Calculated properties

| crystal | space group | theory | remark | result |
|---|---|---|---|---|
| VU3Sb5 | P6_3/mcm | r²SCAN | metallic, and in good metals electrons carry most of the heat | K/G 1.72; longitudinal acoustic velocity 3.61 km/s; transverse wave speed cT 2.07 km/s; mean acoustic wave velocity 2.30 km/s; Debye temperature (ΘD) 232 K; minimum lattice thermal conductivity κ_min 0.50 W/(m·K) |
| delta-Ga | - | r²SCAN | - | CIELAB lightness L* 95; CIELAB red-green coordinate a* 0.00; CIELAB b* 0.00; metric chroma C*ab 0.00 |
| AlSr2SbSe5 | Cmc2_1 | r²SCAN+rVV10 | - | hole effective mass along the a axis 0.40 m0; hole effective mass along the c axis 0.69 m0; b-axis hole effective mass 1.8 m0 |
| InGd | P4/mmm | r²SCAN | - | ⟨ε2^inter⟩ (800–2500 nm) 26 |
| InRhCoNb | F-43m | r²SCAN | - | CIELAB lightness L* 80; CIELAB red-green coordinate a* -1; CIELAB b* 2; metric chroma C*ab 2 |
| NaBrO2·3H2O | P-1 | r²SCAN+rVV10 | - | Br NQCC (absolute value) 795 MHz; highest Br NQR frequency 407 MHz |
| CuIrMg2 | Fm-3m | r²SCAN | - | ħω_p 6.35 eV; r.m.s. Fermi speed 8.25 ×10⁵ m/s; bulk resistivity × electron mean free path 10.6 ×10⁻¹⁶ Ω m² |
| K4Cm2(CO3)3F4 | C2 | r²SCAN | - | mean Bader charge on potassium atoms 0.89 e; mean net Bader charge per curium atom 2.25 e; mean Bader charge on carbon atoms 2.34 e; mean Bader charge on oxygen atoms -1.31 e; mean Bader charge on fluorine atoms -0.82 e |
| MoP4O12 | C2/c | r²SCAN+U | - | net spin moment 0.00 μB/atom |
| UPm2Rb2S6 | C2/m | r²SCAN+rVV10 | - | b-axis hole effective mass 40 m0 |
| VCuNa2F7 | Pnma | r²SCAN+U | - | b-axis hole effective mass 6.4 m0; hole effective mass along the a axis 7.0 m0; hole effective mass along the c axis 9.3 m0 |
| ScAgS2 | R-3m | r²SCAN | - | hole effective mass mh* in the (001) plane 0.54 m0; hole effective mass along the c axis 0.72 m0 |